Calculated properties

PET-OMat-S (machine-learned potential) run on PbSnSe2 (space group R-3m) finished: volume per atom = 28.9 Å³ per atom
optB86b-vdW run on Ge7Si5 (space group R3, #146), neutral vacancy on the Si sublattice (site 3 of 5), 24-atom cell, Ge-rich (remark: doubtful: it includes the strain energy of another functional's geometry) finished: formation energy = 2.50 eV
PBEsol+D3 run on rhombohedral bismuth(III) selenide (space group R-3m, #166), freestanding sheet, 2 layers finished: VBM depth below vacuum = 5.60 eV
GGA-PBE run on OI-hafnia (remark: doubtful: it includes the strain energy of another functional's geometry) finished: ΔE_f = -3.55 eV/atom; vs experimental value: HfO2 (phase not stated): formation enthalpy = -271.5 kcal/mol (298 K)